Calculated properties

Sr4Ag [I4/m] | DFT (r2SCAN) | d_NN(Sr–Ag) 3.43 Å
Al₃Ga₄MgCa₂ [P4̄m2, No. 115] | DFT (r2SCAN) | absorption cross section per unit volume of a small sphere in water from 400 to 700 nm 9.4 μm²/μm³ | absorption cross section per unit volume of a small sphere in water from 700 to 1350 nm 5.2 μm²/μm³
ordered Sr₀.₅Ca₀.₅Pd [P4/mmm, No. 123] | DFT (r2SCAN) | real relative permittivity (n² − k²) at 633 nm -10 | imaginary relative permittivity (2nk) at 633 nm 11
BaTlKF₆ [P3̄1c, No. 163] | DFT (r2SCAN) | n-type DOS effective mass 0.92 m0 | effective density of states at the conduction band edge at room temperature 2.2e+19 cm⁻³ | splitting between the lowest and second-lowest conduction bands 0.44 eV | hole effective mass m_p* 4.8 m0 | valence-band density-of-states effective mass 12 m0 | effective density of states in the valence band at room temperature 1e+21 cm⁻³
PbPt(PO4)2 [C2/m] | hybrid DFT (HSE06) | theoretical E_g^dir 3.45 eV | theoretical band gap including spin-orbit coupling 3.32 eV | theoretical smallest same-k valence-to-conduction gap with SOC 3.48 eV
VSc₂C₃ [Pbam, No. 55] | DFT (r2SCAN) | mean imaginary dielectric constant ε₂ due to interband transitions at wavelengths of 800 to 2500 nm 25
Cr₃La₂Si₄ [P2₁/c, No. 14] | DFT (r2SCAN) | number of 3p electrons per silicon atom in filled states 3.0 | E_F-referenced center of mass of the occupied Si 3p partial DOS -2.81 eV
CrK₂Cl₃F [Immm, No. 71] | r²SCAN+U | number of 3p electrons per potassium atom in filled states 6.0 | K 3p-band center vs. VBM (occupied states) -14.13 eV | number of 3d electrons per chromium atom in filled states 4.4 | Cr 3d-band center vs. VBM (occupied states) -2.32 eV | number of 3p electrons per chlorine atom in filled states 5.7 | Cl 3p-band center vs. VBM (occupied states) -3.94 eV
SnY₄SeS₂ [P2/m, No. 10] | DFT (r2SCAN) | real relative permittivity (n² − k²) at 633 nm 2.3 | imaginary relative permittivity (2nk) at 633 nm 8.5
C₁₄H₁₄CoN₂O₄ [P1̄, No. 2] | r²SCAN+rVV10 | mean Bader basin volume V_Bader of N 12.8 Å3 | mean Bader basin volume V_Bader of H 6.4 Å3 | mean Bader basin volume V_Bader of Co 9.6 Å3 | mean Bader basin volume V_Bader of C 9.7 Å3 | mean Bader basin volume V_Bader of O 15.8 Å3
MnTi₃Sn₂P₆O₂₄ [R3, No. 146] | r²SCAN+U | number of 3d electrons per manganese atom in filled states 5.2 | Mn 3d-band center vs. VBM (occupied states) -1.76 eV | number of 3d electrons per titanium atom in filled states 1.9 | Ti 3d-band center vs. VBM (occupied states) -5.25 eV | number of 5s electrons per tin atom in filled states 1.8 | Sn 5s-band center vs. VBM (occupied states) -3.95 eV
Ag₂Y₅ [C2/c, No. 15] | DFT (r2SCAN) | theoretical band-gap energy 0.00 eV
Cu₁₂Ni₅Sr₂ [R3̄m, No. 166] | DFT (r2SCAN) | ΔE_f -0.01 eV/atom
SnPtNi [P2₁/m, No. 11] | DFT (r2SCAN) | net magnetic moment μ 0.02 μB per atom
In₂Ag₅F₁₂ [C2/m, No. 12] | hybrid DFT (HSE06) | size of the largest magnetic moment inside any silver atomic sphere 0.52 μB
Pr2Ni12P7 [P-6] | DFT (r2SCAN) (remark: metallic, and in good metals electrons carry most of the heat) | B/G 2.25 | compressional wave velocity 6.06 km/s | v_t 3.20 km/s | average speed of sound 3.58 km/s | T_D 457 K | theoretical minimum κ_L 1.3 W/(m K)
CoMgGd₂O₆ [R3̄, No. 148] | r²SCAN+U | energy separation to the next valence band of the same spin 0.21 eV
AmLiCs₂I₆ [Fm3̄m, No. 225] | hybrid DFT (HSE06) | theoretical band-gap energy 1.58 eV
RuNi₅Ti₆ [C2/m, No. 12] | DFT (r2SCAN) | mean Bader basin volume V_Bader of Ti 10.1 Å3 | mean Bader basin volume V_Bader of Ni 16.4 Å3 | mean Bader basin volume V_Bader of Ru 20.6 Å3
C₁₄H₁₄BrNO₄ [P2₁, No. 4] | r²SCAN+rVV10 | number of 2p electrons per nitrogen atom in filled states 1.9 | N 2p-band center vs. VBM (occupied states) -8.34 eV | number of 4p electrons per bromine atom in filled states 5.0 | Br 4p-band center vs. VBM (occupied states) -2.24 eV
Pd₆CrTa [P4/mmm, No. 123] | DFT (r2SCAN) | ΔE_f -0.35 eV/atom
Au₈V [I4/mmm, No. 139] | DFT (r2SCAN) | ΔE_f -0.02 eV/atom
Sr3CuAg3 [C2/m] | DFT (r2SCAN) | d_NN(Cu–Ag) 2.60 Å | nearest-neighbour Ag–Ag distance 2.78 Å | d_NN(Sr–Ag) 3.20 Å | d_NN(Sr–Cu) 3.25 Å
Bi₃KO₄I₂ [Amm2, No. 38] | hybrid DFT (HSE06) | theoretical E_g^dir 3.07 eV | theoretical band gap including spin-orbit coupling 2.05 eV | theoretical smallest same-k valence-to-conduction gap with SOC 2.25 eV